DFT results

[r2SCAN meta-GGA] MnFe₃GeSi₃ (space group #146): ρ = 6.74 g/cc, cohesive energy = 4.56 eV atom⁻¹, density of states at the Fermi level = 0.285 per eV per atom
[r2SCAN+rVV10] thallium barium sulfide (Tl₄BaS₇) (space group #31): ρ = 6.06 g/cc, energy relative to competing phases = 83 meV atom⁻¹, cohesive energy = 3.34 eV atom⁻¹
[r2SCAN+rVV10] Ti4Ge2N7 (space group P-3m1): ρ = 5.35 g/cc, cohesive energy = 6.03 eV atom⁻¹, density of states at the Fermi level = 0.25 per eV per atom
[GGA-PBEsol] ThB₂N (space group #166): ρ = 9.49 g/cc, energy relative to competing phases = 185 meV atom⁻¹, density of states at the Fermi level = 0.31 per eV per atom
[r2SCAN meta-GGA] magnesium indium iodide (MgIn₂I₄) (space group #135): ρ = 4.07 g/cc, energy relative to competing phases = 75 meV atom⁻¹, cohesive energy = 2.40 eV atom⁻¹
[r2SCAN meta-GGA] La₂NdGa₃Al₂O₁₂ (space group #142): ρ = 5.98 g/cc, energy relative to competing phases = 27 meV atom⁻¹
[r2SCAN meta-GGA] hafnium silicide (Hf₃Si) (space group #86): ρ = 11.82 g/cc, energy relative to competing phases = 39 meV atom⁻¹, cohesive energy = 6.49 eV atom⁻¹, density of states at the Fermi level = 0.78 per eV per atom
[GGA-PBEsol] magnesium hafnium hydride (MgHfH₄) (space group #166): ρ = 6.71 g/cc, energy relative to competing phases = -17 meV atom⁻¹, density of states at the Fermi level = 0.12 per eV per atom
[r2SCAN+rVV10] yttrium silver telluride (YAg₃Te₃) (space group #148): ρ = 6.94 g/cc, energy relative to competing phases = 12 meV atom⁻¹, cohesive energy = 3.68 eV atom⁻¹
[r2SCAN meta-GGA] w-BN (space group P63mc): ρ = 3.49 g/cc, energy relative to competing phases = 78 meV atom⁻¹, cohesive energy = 6.79 eV atom⁻¹; vs expt.: density = 3.49 g/cm³ (wurtzite, calculated from X-ray data); BN (zincblende, F-43m): cohesive energy = 6.7 eV per atom
[r2SCAN+rVV10] CsTaB₂O₆ (space group #31): ρ = 4.97 g/cc, energy relative to competing phases = -9 meV atom⁻¹, cohesive energy = 6.70 eV atom⁻¹
[r2SCAN meta-GGA] Rb12BaSn5I12 (space group P3m1): ρ = 3.85 g/cc, energy relative to competing phases = 27 meV atom⁻¹, cohesive energy = 2.84 eV atom⁻¹, density of states at the Fermi level = 0.07 per eV per atom
[r2SCAN meta-GGA] Gd₂Ta₂O₅N₂ (space group #98): ρ = 9.17 g/cc, energy relative to competing phases = 23 meV atom⁻¹, cohesive energy = 7.25 eV atom⁻¹
[r2SCAN+D4] tantalum tungsten boride (TaW₂B₃) (space group #63): ρ = 15.25 g/cc, energy relative to competing phases = 6 meV atom⁻¹, density of states at the Fermi level = 0.33 per eV per atom
[r2SCAN meta-GGA] MgTa₉MoGa intermetallic (space group #158): ρ = 14.26 g/cc, energy relative to competing phases = 134 meV atom⁻¹, cohesive energy = 6.80 eV atom⁻¹, density of states at the Fermi level = 0.81 per eV per atom
[rev-vdW-DF2] Po₃Te₂ (space group #166): ρ = 8.36 g/cc, energy relative to competing phases = 7 meV atom⁻¹, density of states at the Fermi level = 0.61 per eV per atom